1. W4TiTa in C2/m: r2SCAN meta-GGA mean distance between the titanium site and the 8 closest atoms 2.793 angstrom
2. MoMgS4 in P2/c: AM05 (remark: doubtful: it includes the strain energy of another functional's geometry) formation energy from the elements -0.52 eV atom⁻¹
3. GaInSe2 in P4_2/m: M06-SX calculated energy gap 2.36 eV
4. Fe3Se4 in P6_3/m, lattice parameters set to Ti3Se4 values: DFT-LDA magnetic moment 0.71 μB per atom; vs measured: unstrained Fe3Se4 (ordered NiAs type, C2/m): saturation moment per atom = 0.0986 μB